Calculated properties

Ca7Sr6 (space group R-3m) / r²SCAN / density of states at the Fermi energy: 0.59 per eV per atom
HfAgZn11 (space group C2/m) / r²SCAN / formation energy per atom: -0.09 eV atom⁻¹